Calculated properties

amorphous phase of InGaZnO₄ (270 K/ps quench), In atom (bonded to 6 O; to 5 O without the defect; 3.20 Å from the defect) at an O vacancy holding two H (charge +2; as one H on metal and a hydroxyl; the missing O was bonded to 3 Zn; nearest metals Zn at 1.8 Å, Zn at 2.2 Å, Zn at 2.5 Å, Zn at 3.2 Å and In at 3.7 Å) by r2SCAN (remark: not checked against measurements; a learned potential made the glass; without the cell's charged background, about 0.2 eV higher per unit of positive charge; with the core hole its sign may differ) → initial-state In 1s binding-energy shift (relative to its element's mean in the defect-free film) 0.10 eV, initial-state In 1s binding-energy shift (relative to the same atom without the defect) -0.12 eV
amorphous In-Ga-Zn oxide (In:Ga:Zn = 2:1:1), In atom (bonded to 6 O; 3.46 Å from the defect) at interstitial H (charge -1; as a hydroxyl; nearest metals Zn at 2.4 Å, Ga at 2.9 Å, In at 2.9 Å, In at 2.9 Å and In at 3.0 Å) by r2SCAN (remark: not checked against measurements; a learned potential made the glass; it may ionize in a larger cell; metals trap two of the electrons, and in HSE06 such forms are almost never as stable as charge +1; without the cell's charged background, about 0.2 eV higher per unit of positive charge; with the core hole its sign may differ) → initial-state In 1s binding-energy shift (relative to its element's mean in the defect-free film) -0.28 eV, initial-state In 1s binding-energy shift (relative to the same atom without the defect) -0.03 eV
amorphous In₂O₃, In atom (bonded to 6 O; 3.86 Å from the defect) at interstitial H (charge -1; as a hydroxyl; nearest metals In at 2.6 Å, In at 2.7 Å, In at 2.8 Å, In at 2.9 Å and In at 2.9 Å) by r2SCAN (remark: not checked against measurements; a learned potential made the glass; it may ionize in a larger cell; metals trap two of the electrons, and in HSE06 such forms are almost never as stable as charge +1; includes a lasting rearrangement of the glass; without the cell's charged background, about 0.2 eV higher per unit of positive charge; with the core hole its sign may differ) → initial-state In 1s binding-energy shift (relative to its element's mean in the defect-free film) 0.03 eV, initial-state In 1s binding-energy shift (relative to the same atom without the defect) 0.01 eV
a-InGaO (In:Ga = 3:1), In atom (with a share of the trapped electrons; neighbours O at 2.06, 2.13, 2.23 and 2.27 Å; nearest metal In at 2.71 Å; 2.03 Å from the defect) at an O vacancy holding one H (charge -1; as H on metal; the missing O was bonded to 2 In and 1 Ga; nearest metals In at 2.0 Å, In at 2.0 Å, In at 3.4 Å, In at 3.4 Å and In at 3.5 Å) by r2SCAN (remark: not checked against measurements; a learned potential made the glass; metals trap two of the electrons, and in HSE06 such forms are almost never as stable as charge +1; without the cell's charged background, about 0.2 eV higher per unit of positive charge; with the core hole its sign may differ) → initial-state In 1s binding-energy shift (relative to its element's mean in the defect-free film) 0.14 eV, initial-state In 1s binding-energy shift (relative to the same atom without the defect) 0.16 eV
amorphous In-Zn oxide (In:Zn = 5:1), In atom (bonded to 6 O; 3.84 Å from the defect) at an O vacancy (charge 0; the missing O was bonded to 4 In; nearest metals In at 2.1 Å, In at 2.2 Å, In at 2.6 Å, In at 2.7 Å and Zn at 3.3 Å) by r2SCAN (remark: not checked against measurements; a learned potential made the glass; the structure isn't a minimum in HSE06; with the core hole its sign may differ) → initial-state In 1s binding-energy shift (relative to its element's mean in the defect-free film) -0.18 eV, initial-state In 1s binding-energy shift (relative to the same atom without the defect) -0.02 eV
amorphous multicomponent oxide with In, Ga and Zn cations in a mole ratio of 3:1:2, In atom (bonded to 5 O; to 6 O without the defect; 2.46 Å from the defect) at an O vacancy (charge +2; the missing O was bonded to 3 In and 1 Ga; nearest metals Ga at 2.2 Å, In at 2.3 Å, In at 2.4 Å, In at 2.5 Å and Zn at 3.2 Å) by r2SCAN (remark: not checked against measurements; a learned potential made the glass; without the cell's charged background, about 0.2 eV higher per unit of positive charge; with the core hole its sign may differ) → initial-state In 1s binding-energy shift (relative to its element's mean in the defect-free film) 0.25 eV, initial-state In 1s binding-energy shift (relative to the same atom without the defect) 0.48 eV
amorphous In-Ga-Zn oxide (In:Ga:Zn = 2:3:1), In atom (bonded to 6 O; 2.45 Å from the defect) at interstitial H (charge +1; as a hydroxyl; nearest metals Ga at 2.4 Å, In at 2.4 Å, Zn at 2.5 Å, Ga at 2.6 Å and Ga at 2.9 Å) by r2SCAN (remark: not checked against measurements; a learned potential made the glass; without the cell's charged background, about 0.2 eV higher per unit of positive charge; with the core hole its sign may differ) → initial-state In 1s binding-energy shift (relative to its element's mean in the defect-free film) 0.25 eV, initial-state In 1s binding-energy shift (relative to the same atom without the defect) 0.51 eV
amorphous multicomponent oxide with In, Ga and Zn cations in a mole ratio of 4:1:1, In atom (with a share of the trapped electrons; neighbours O at 2.15, 2.21, 2.24 and 2.35 Å; nearest metal Ga at 2.71 Å; 4.44 Å from the defect) at an O vacancy holding one H (charge -1; as H on metal; the missing O was bonded to 2 In and 2 Ga; nearest metals Ga at 1.8 Å, Ga at 2.2 Å, In at 2.3 Å, In at 2.3 Å and Ga at 3.4 Å) by r2SCAN (remark: not checked against measurements; a learned potential made the glass; the structure isn't a minimum in HSE06; it may ionize in a larger cell; metals trap two of the electrons, and in HSE06 such forms are almost never as stable as charge +1; without the cell's charged background, about 0.2 eV higher per unit of positive charge; with the core hole its sign may differ) → initial-state In 1s binding-energy shift (relative to its element's mean in the defect-free film) 0.40 eV, initial-state In 1s binding-energy shift (relative to the same atom without the defect) 0.29 eV